DFT results

According to r2SCAN+rVV10, FrTlH (R3̄m) has an optical reflectivity R at 450 nm of 39 %, an optical reflectivity R at 550 nm of 36 %, an optical reflectivity R at 633 nm of 37 % and an optical reflectivity R at 650 nm of 39 %.